Computed values

formula  symmetry  case  theory  remark  result
amorphous Ga-Zn oxide (Ga:Zn = 1:2)  -  H atom (neighbours Zn at 1.63 Å (which has 3 O), Zn at 1.73 Å (4 O), Zn at 1.97 Å (4 O); nearest O at 2.47 and 2.49 Å) at interstitial H (charge -1; as H on metal; nearest metals Zn at 1.6 Å, Zn at 1.7 Å, Zn at 2.0 Å, Zn at 2.7 Å and Zn at 3.4 Å)  r2SCAN meta-GGA  such values missed their lab check, which had only other elements; a learned potential made the glass; usually not the lowest form at this charge  quadrupole coupling C_Q of ²H 0.042 MHz; field-gradient asymmetry η 0.83
MgZnO2  Pmc21, orthorhombic  rhodium substitutional on magnesium (Rh_Mg), an ordered alloy  DD-RSH-CAM  less sure for a partly filled d or f shell; the host's gap may be too wide  transition level above valence band (+3/+2) 1.28 eV; transition level below conduction band (+3/+2) 4.46 eV; transition level above valence band (+2/+1) 1.70 eV; transition level below conduction band (+2/+1) 4.04 eV; transition level above valence band (+1/0) 2.63 eV; transition level below conduction band (+1/0) 3.10 eV
decomposition of surface-bound MoOCl4 to surface-bound MoCl4 and O on Mo(321) with 7.2 coadsorbed CH3 per nm²  -  1.11 nm² cell  rev-vdW-DF2  this method missed its lab check on clean surfaces' barriers; the layer rearranges into a higher form than its reference, and a lower one may exist; the barrier may be too high, as the path starts above the reactants' lowest state; the search may have missed a lower arrangement of the layer  activation barrier from the adsorbed reactant 1.50 eV
a single Mn adatom on monolayer WS2  -  -  rev-vdW-DF2  the same calculation in r2SCAN+rVV10 missed its lab check on barriers; assumes that the spin changes freely along the path; functionals disagree on its spin  hopping diffusion barrier in the easiest direction 0.286 eV
polar o-phase (Pca21) HfO2 (111) film with 6 layers of metal ions and vacuum on both sides  -  polar axis c, with 1 × (OH⁻ added on the positive face and H⁺ added on the negative face), doped with 2 Gd for Hf and 1 O vacancy per 45 Å² cell, dopants in the outermost cation layer at the polarization's negative face  r2SCAN+rVV10  not checked against measurements; includes a lasting rearrangement of the host  mean change on doping in the bond vectors of cation layer 1 (counted from the polarization's positive face) 0.00 Å; mean change on doping in the bond vectors of cation layer 2 (counted from the polarization's positive face) 0.00 Å; mean change on doping in the bond vectors of cation layer 3 (counted from the polarization's positive face) 0.01 Å; mean change on doping in the bond vectors of cation layer 4 (counted from the polarization's positive face) 0.02 Å; mean change on doping in the bond vectors of cation layer 5 (counted from the polarization's positive face) 0.12 Å; mean change on doping in the bond vectors of cation layer 6 (counted from the polarization's positive face) 0.66 Å
amorphous In-Ga-Zn oxide (In:Ga:Zn = 5:1:6)  -  In atom (with a share of the trapped electrons; neighbours O at 2.10, 2.32, 2.35, 2.39 and 2.47 Å; nearest metal Zn at 2.72 Å; 2.86 Å from the defect) at interstitial H (charge -1; as a hydroxyl; nearest metals Zn at 2.6 Å, In at 2.7 Å, Ga at 2.8 Å, In at 2.9 Å and In at 2.9 Å)  r2SCAN meta-GGA  a learned potential made the glass; it may ionize in a larger cell; metals trap two of the electrons, and in HSE06 such forms are almost never as stable as charge +1  gain of s electrons in the atom's sphere (relative to the same atom without the defect) 0.18
C  Fd-3m  Os on C's site, charge +1, spin 1/2, about D2d symmetry, nucleus: Os with 12 C at 1.83 to 2.59 Å, part of the defect and with the most spin  DD-PBE0 on HSE06 geometries  transition-metal guests' couplings missed their lab check; much of the isotropic part may be the PAW potential's error; the PAW potential made test molecules' isotropic parts too large; the orbital term is left out, and may be large; the isotropic part lacks core polarization  isotropic ¹⁸⁹Os hyperfine coupling a -155 MHz
interstitial Si atom in the vicinity of the SiO2/Si3N4 interface  -  6.6 Å into the amorphous Si3N4 from interface 2, bonded to 4 N at charge +4, bonded to 1 H + 2 N + 1 Si at charge -2  HSE06 hybrid DFT  one site in one model; a metastable level; its rebonding leaves an atom further out short of a bond; the defect moves or rebonds away from this site; not converged with the cell's size; this method missed its lab check  transition level above valence band of amorphous Si3N4 (+2/+1) 2.13 eV; transition level below conduction band of amorphous Si3N4 (+2/+1) 2.31 eV; transition level above valence band of amorphous SiO2 (+2/+1) 4.47 eV; transition level below conduction band of amorphous SiO2 (+2/+1) 3.00 eV; transition level above valence band of amorphous Si3N4 (+1/0) 1.71 eV; transition level below conduction band of amorphous Si3N4 (+1/0) 2.73 eV
Nb2O5 with an amorphous structure  -  reaction Nb-O + H2S → Nb-SH + H-O of one molecule with one Nb-O bond, at one 1.94 Å bond picked as typical, with the attacked Nb bonded to 7 O, and the leaving O to 2 Nb at an angle of 166° to the bond  r2SCAN on r2SCAN+rVV10 geometries  not checked against measurements; a learned potential made the glass; the search is unsure in glasses with a metal  energy of the molecule beside the bond before it reacts (relative to the free gas and the empty glass) 0.86 eV
Si(001)–SiO2 interface model 2  -  O atom (bonded to 2 Si at 1.62 to 1.64 Å with an angle of 133°; 2.6 Å from the defect's centre; 1.5 Å into the amorphous SiO2 from the interface) at interstitial H (charge 0; spin moment 1 μB; 0.1 Å into the Si from the interface) in a stack  r2SCAN ΔSCF on HSE06 geometries  atoms' shifts narrowly missed their lab check; one small model of the interface; the mean of any spin-split line  core-level O 1s binding-energy shift (relative to the same atom without the defect) 0.16 eV
single Cu adatom on the Al(111) surface whose outermost layer is one-quarter Zr  -  -  RPBE  the same calculation in r2SCAN+rVV10 missed its lab check on metal adatoms; the adatom is metastable, as it's lower once it enters or rearranges the surface; the added element's arrangement is assumed  adsorption energy from the free atom (negative if bound) -2.338 eV
Cu  Fm-3m, cubic  argon atoms randomly occupying copper lattice sites, 2.9 per 100 lattice sites  r2SCAN on PBEsol geometries  the lattice partly rebuilt itself on relaxing; a cell changed shape, which a film might not allow  density of states at the Fermi level 0.28 states/(eV atom)
zinc blende CdTe  F-43m, cubic  osmium substitutional on cadmium (Os_Cd), charge +2  r2SCAN meta-GGA  such values missed their lab check, which had only other elements  initial-state Te 3d binding-energy shift from the perfect crystal (mean over 4 atoms 2.6 Å from the defect's centre) 1.19 eV; initial-state Cd 3d binding-energy shift from the perfect crystal (mean over 11 atoms 4.6 Å from the defect's centre) 0.55 eV
perovskite SrZrO3 with 1 In and 1 Nb both substituting for Zr per 8 formula units  -  lowest arrangement found, stress-free, space group P-1, pseudocubic axes a ≤ b ≤ c  DFT-LDA  the same calculation in r2SCAN+rVV10 missed its lab check  soft-mode frequency along a 113 cm-1; soft-mode frequency along b 102 cm-1; soft-mode frequency along c 155 cm-1; soft-mode share of the ionic permittivity along a 0.15; soft-mode share of the ionic permittivity along b 0.12; soft-mode share of the ionic permittivity along c 0.12
silicon (001) (clean, 2x1 reconstruction)  -  band of the antisymmetric Si-H stretch of SiH2 bonded to Ge and Si (mixed with the Si-H stretch of SiH2 bonded to Si; one mode per cell) at the reacting site after the step Si2H6(g) → Si2H5* + H* (at the two atoms of one dimer (bare Si and bare Ge)), 2.4 nm² cell  rev-vdW-DF2  not checked against measurements; the product may have lower forms  infrared intensity (per cell, field normal to the surface) 2.4 km/mol
amorphous In-Zn-O with In:Zn = 1:2  -  O atom (neighbours Zn at 1.96 Å (which has 5 O), Zn at 1.97 Å (4 O), In at 2.13 Å (6 O), In at 2.25 Å (6 O)), defect-free, quenched sample 5, 1 eV broadening, energy scale calibrated to ZnO's measured peak  LAK with a full core hole on r2SCAN geometries  not checked against measurements; a learned potential made the glass  peak cross-section of the O K-edge absorption (1st of 3 peaks) 0.77 Mb; peak cross-section of the O K-edge absorption (2nd of 3 peaks) 0.79 Mb; peak cross-section of the O K-edge absorption (3rd of 3 peaks) 0.69 Mb